Simulation summary

Crystal; Symmetry; System; Functional; Remark; Result
PdLaAs; #194; -; HSE06 + spin-orbit coupling; -; "undoped Seebeck coefficient (300 K) -9 μV/K; undoped Seebeck coefficient (900 K) 5 μV/K"
LaHO; #129; p-type transport; HSE06 + spin-orbit coupling; -; Seebeck coefficient at 600 K (doping 1e+21 per cm³) 66 μV/K
Cu4AgF7; #44; -; r²SCAN; -; "rms displacement at 298 K (F, a) 0.140 Å; rms displacement at 298 K (F, b) 0.140 Å; rms displacement at 298 K (F, c) 0.154 Å"
IrCo2; #191; -; r²SCAN; -; "quadrupole coupling size (Ir) 144 MHz; highest NQR line (Ir) 72.1 MHz"
OsNa6O6; #148; -; r2SCAN shifted to the HSE06 gap; -; efficiency of an ideal solar cell 0.5 μm thick by direct absorption 19.2 %
CdCu2SiSe2S2; #42; p-type transport; HSE06 + spin-orbit coupling; -; "Seebeck coefficient at 300 K (doping 1e+18 per cm³) 550 μV/K; Seebeck coefficient at 300 K (doping 1e+19 per cm³) 358 μV/K; Seebeck coefficient at 300 K (doping 1e+20 per cm³) 203 μV/K; Seebeck coefficient at 300 K (doping 1e+21 per cm³) 107 μV/K"
2D heterostructure bismuth selenide/tungsten disulfide; -; -; r2SCAN+rVV10 with HSE06 band edges; -; electron barrier from the lower sheet into the upper -1.657 eV
VTiN2; #123; -; r2SCAN + spin-orbit coupling; -; "magnetic anisotropy constant 0.013 MJ/m³; magnetic anisotropy energy 0.0031 meV per magnetic atom"
AuMgF6; #15; -; r²SCAN; -; "field gradient Vzz (Au) -29.6 ×10²¹ V/m²; field gradient's asymmetry (Au) 0.03"
In4Sc2O9; #165; interstitial Sc (Sc_i), at the defect's most favorable μ limit; r2SCAN with HSE06 band edges; further charges may be stable; formation energy with Fermi level in mid gap 0.33 eV
Cu4IrLa; #65; Mössbauer hyperfine parameters of 193Ir; r²SCAN; -; "quadrupole splitting (Ir) -4.99 mm/s; field gradient Vzz (Ir) -29.0 ×10²¹ V/m²; field gradient's asymmetry (Ir) 0.85"
IrMnO6; #5; Mössbauer hyperfine parameters of 193Ir; r2SCAN+rVV10; -; "quadrupole splitting (Ir) -2.71 mm/s; field gradient Vzz (Ir) -16.5 ×10²¹ V/m²; field gradient's asymmetry (Ir) 0.62"
Co21Cr2B6; #225; -; r²SCAN; -; "shear modulus 84.8 GPa; Young's modulus 225 GPa"
hexagonal Ge2Sb2Te5; #164; p-type transport; HSE06 + spin-orbit coupling; -; "Seebeck coefficient at 900 K (doping 1e+18 per cm³) 97 μV/K; Seebeck coefficient at 900 K (doping 1e+21 per cm³) 95 μV/K"
Pd5AuBi; P4/mmm; -; r²SCAN; -; "field gradient Vzz (Au) 0.39 ×10²¹ V/m²; field gradient's asymmetry (Au) 0.00; quadrupole coupling size (Au) 5.20 MHz; highest NQR line (Au) 2.60 MHz"
Rh6RuFe; #123; -; r2SCAN + spin-orbit coupling; -; "orbital moments (spins along c, Fe) 0.056 μB; orbital moments (spins along a, Fe) 0.062 μB"
rhombohedral AlLaO3; #167; N-vacancy pair (N_O–V_Al); PBE0; -; "transition level above valence band (+2/+1) 2.13 eV; transition level above valence band (+1/-3) 2.97 eV; transition level above valence band (-3/-4) 3.24 eV"
MnNaCs2F6; #139; -; r2SCAN + spin-orbit coupling; -; orbital moments (spins along a, Mn) -0.004 μB
Nb2O5; #1; O vacancy (V_O), 1a site, fractional coordinates 0.86, 0.31, 0.41, growth limit where the defect forms most readily; r2SCAN with HSE06 band edges; further charges may be stable; formation energy with Fermi level in mid gap -0.35 eV
NpCu2K2S4; #12; -; r²SCAN; -; "other spins edge below the valence band top 0.13 eV; other spins edge above the conduction band bottom 0.74 eV"
K2HgNp3O12; C2/m; -; r²SCAN; -; "field gradient Vzz (Hg) -60.6 ×10²¹ V/m²; field gradient's asymmetry (Hg) 0.08"
RhTlRbCl6; #149; -; r2SCAN+rVV10 shifted to the HSE06 gap; -; "refractive index at 589 nm 0.90; direct absorption at 589 nm 15 per μm"
2H-MoS2; P63/mmc; Bi on Mo's site; HSE06; further charges may be stable; "transition level above valence band (0/-1) 0.28 eV; transition level below conduction band (0/-1) 1.05 eV; transition level above valence band (-1/-2) 1.31 eV; transition level below conduction band (-1/-2) 0.02 eV"
ZrTiFe; Imma; -; r2SCAN + spin-orbit coupling; -; "orbital moments (spins along b, Zr) -0.008 μB; orbital moments (spins along b, Ti) -0.018 μB; orbital moments (spins along b, Fe) 0.044 μB; orbital moments (spins along c, Zr) -0.011 μB; orbital moments (spins along c, Ti) -0.015 μB; orbital moments (spins along c, Fe) 0.044 μB"